Calculated properties

Compound & Functional & Distance to the nearest S atom (at its lowest site) [Å] & Height above the clean surface's outermost atom (at its lowest site) [Å] & Bader charge (at its lowest site) [e] & Magnitude of its Hirshfeld spin moment (at its lowest site) [μB] \\
\hline
Zn monomer on monolayer WS$_2$ & r2SCAN+rVV10 & 3.39 & 2.86 & 0.06 & 0.00 \\